* KRbNa2ZrS3Se (space group Cm): MACE-MPA-0 (machine-learned potential) frequency of the highest optical mode at Γ in the computed cell 364.8 cm⁻¹
* Rb₃ClBr₂ (space group #71): DFT-PBEsol frequency of the highest optical mode at Γ in the computed cell 120.7 cm⁻¹
* KAuICl (space group #8): DFT-PBEsol frequency of the highest optical mode at Γ in the computed cell 321.1 cm⁻¹, mixing enthalpy with respect to R3̄m KAuCl₂ and R3̄m KAuI₂ 6.173 meV/atom
* LiH₃SO (space group #12): rVV10 frequency of the highest optical mode at Γ in the computed cell 3641 cm⁻¹